Simulation summary

Formula; Method; Remark; Activation energy relative to the separately adsorbed reactants [eV]
the reaction Al(CH3)2* + RhCl(CO)2* → Al(CH3)2Cl* + Rh(CO)2* on Rh(211); optB88-vdW//rev-vdW-DF2; "the same calculation in rev-vdW-DF2 missed its lab check; further bonds break past the saddle"; 0.16